First-principles data

HSE06 run on SiO2 [Pna21] finished: lowest optical phonon at the zone centre (negative if imaginary) = 92.04 cm⁻¹